Calculated properties

| compound | symmetry | theory | result |
|---|---|---|---|
| triclinic CuC3N3H4Cl | P-1, #2 | r²SCAN+rVV10 | depth of the self-trapped hole's level 0.70 eV; hole self-trapping energy 0.309 eV |
| Li2Zn3Ge6O16 | P21 | DFT (r2SCAN) | bulk modulus 151 GPa |
| orthorhombic MnFeAl | Pmmm, #47 | DFT (r2SCAN) | volume 13.1 Å³/atom |
| cubic LiPtBi | F-43m, #216 | DFT (r2SCAN) | net magnetic moment 0.00 μB/atom |